With r²SCAN, we obtain for a (100)-oriented surface of CoSn2 (I4/mcm) (slab thickness = 9.4 Å) an average distance from each atom to its closest neighbor of 2.563 Å, a distance between the top and bottom atomic planes of the slab of 8.428 Å and a min. internuclear distance of 2.525 Å.
With TM, we obtain for the Mg_Zn defect in ZrAgZn2 (Fm-3m) (substituted fraction x = 1/16) (remark: doubtful: it includes the strain energy of another functional's geometry) a substitution energy E_sub of 0.58 eV.
Calculations on W2Ru4IrPt (Amm2) with SCAN+rVV10 yield a mean atomic volume of 13.9 Å^3/atom.
Calculations on the N_O defect (site 8 of 8) in MgSn3Zn4O8 (Pm) (substituted fraction x = 1/16) with rVV10 yield a substitution energy E_sub of 4.30 eV.
Calculations on the V_Rh^0 defect in CaRh3O4 (Pm-3n) (32-site supercell, all Δμ = 0 relative to the elemental phases) with LDA (remark: doubtful: it includes the strain energy of another functional's geometry) yield a formation energy of 1.48 eV.
With r2SCAN+D3(BJ), we obtain for Sc2Te5S (Cm) (remark: doubtful) a mean density of states in a window of roughly ±0.4 eV centred on E_F of 0.248 states/eV per atom.
With optB88-vdW, we obtain for a slab cut parallel to the (11-20) plane of LaIrZn (approx. thickness 11 Å, Co instead of the outermost Ir) a mean density of states in a window of roughly ±0.2 eV centred on E_F of 0.677 states/eV per atom.
With PBEsol, we obtain for the C_N defect in GaAlNSb (Cc) (substituted fraction x = 1/8) a substitution energy E_sub of 2.31 eV.